First-principles data

monoclinic SrB₂Se₄ in #14 by r2SCAN meta-GGA => hole mass (at 6° from c) 0.52 m_e, hole mass (at 6° from the normal to the bc plane) 6.3 m_e, hole mass (along b) 8.3 m_e
monoclinic Tl₂Cr₂TeSe₆ in #12 by r²SCAN+rVV10 => electrons per atom (filled shells, Tl 6s) 1.9, band centre from the valence band top (filled shells, Tl 6s) -5.47 eV, electrons per atom (filled shells, Tl 6p) 1.0, electrons per atom (filled shells, Cr 3d) 4.7, band centre from the valence band top (filled shells, Cr 3d) -2.66 eV, electrons per atom (filled shells, Te 5s) 2.0
Sr2VWO6 in Fm-3m by r²SCAN+U shifted to the HSE06 gap => refractive index at long wavelengths 3.09, electronic permittivity 9.53, refractive index at 589 nm 0.85, onset of direct absorption at 1 per μm 1.41 eV, theoretical onset above band gap 0.54 eV, onset of direct absorption at 10 per μm 1.46 eV
Na4Si23 in Pm-3n by r2SCAN meta-GGA => states at the Fermi level 0.29 per eV per atom
tetragonal Ta₂Nb in #139 by r2SCAN meta-GGA => elastic constant (C11) 272 GPa, elastic constant (C12) 152 GPa, elastic constant (C13) 155 GPa, elastic constant (C33) 272 GPa, elastic constant (C44) 53.3 GPa, elastic constant (C66) 52.1 GPa
Co(ClO4)2 in R-3 by r²SCAN+rVV10 => site moments (Co) 2.59 μB
Ba2Sn2Sb3 in C2/m by r²SCAN+rVV10 => volume 36 Å³ per atom
rhombohedral Hf₄O in #148 by r2SCAN meta-GGA => electrons per atom (filled shells, Hf 5d) 2.9, band centre from the Fermi level (filled shells, Hf 5d) -1.91 eV, electrons per atom (filled shells, O 2p) 4.8, band centre from the Fermi level (filled shells, O 2p) -7.67 eV
monoclinic Sr₅V₂N₆ in #15 by r2SCAN meta-GGA => electrons per atom (filled shells, V 3d) 3.4, band centre from the valence band top (filled shells, V 3d) -3.40 eV, electrons per atom (filled shells, N 2p) 4.5, band centre from the valence band top (filled shells, N 2p) -3.44 eV
tetragonal Cu₂CdMnS₄ in #121 by r2SCAN meta-GGA => quadrupole coupling size (S) 0.281 MHz, highest NQR line (S) 0.141 MHz
monoclinic K₃LaF₇ in #8 by r2SCAN meta-GGA => nearest neighbours (La–F) 2.31 Å, nearest neighbours (K–F) 2.62 Å
orthorhombic Ba₃Y₂O₆ in #55 by r2SCAN meta-GGA => shear modulus 36.5 GPa, Young's modulus 95.3 GPa, Poisson ratio 0.31, density 5.78 g/cm³, hydrostatic bulk modulus 80.0 GPa, universal anisotropy index 0.68
HgGa4Sb4Te in R3m by HSE06 hybrid DFT => theoretical band gap 0.6 eV
tetragonal YAs₂O₄Cl in #90 by r2SCAN meta-GGA => electron effective mass 1.60 electron masses
rhombohedral RaTa₂V₂O₁₁ in #166 by r2SCAN meta-GGA => distance to the next valence band 0.07 eV
cubic BaNi₃As₃ in #223 by r2SCAN meta-GGA => permittivity at 633 nm (ε1) -11, permittivity at 633 nm (ε2) 9.7
tetragonal Zr₅Co₂Pt in #140 by r2SCAN meta-GGA => colour CIELAB (L*) 80, colour CIELAB (a*) 1, colour CIELAB (b*) 2, colour CIELAB (C*) 2
La2ScAu3Al4 in P-4m2 by r2SCAN meta-GGA => states at the Fermi level per eV per atom of its element (La 5d) 0.86, states at the Fermi level per eV per atom of its element (La 4f) 0.11, states at the Fermi level per eV per atom of its element (Sc 3d) 1.18, states at the Fermi level per eV per atom of its element (Au 5d) 0.11, states at the Fermi level per eV per atom of its element (Al 3p) 0.60
trigonal Hg₂UF₆ in #162 by r²SCAN+rVV10 => states at Fermi level with spin-orbit coupling 0.29 per eV per atom
rhombohedral LaCoNi₂ in #160 by r2SCAN meta-GGA => interband ε2 (3 eV) 14, interband ε2 (5 eV) 6.1
LiInO2 in I41/amd by r2SCAN meta-GGA => quadrupole coupling size (In) 23.5 MHz, highest NQR line (In) 3.91 MHz, field gradient Vzz (O) -5.35 ×10²¹ V/m², field gradient's asymmetry (O) 0.65, quadrupole coupling size (O) 3.31 MHz, highest NQR line (O) 0.928 MHz
Ba4Nb2TeO12 in R3m by GW (G₀W₀@r²SCAN) => theoretical least direct gap 5.00 eV, quasiparticle weight at valence top 0.76, quasiparticle weight at conduction bottom 0.79, theoretical band gap with spin-orbit coupling 4.96 eV, theoretical least direct gap with spin-orbit coupling 4.98 eV
monoclinic PbPaF₇ in #11 by HSE06 hybrid DFT => theoretical band gap 5.3 eV
monoclinic AuAsOS in #4 by r2SCAN meta-GGA => volume 23 Å³ per atom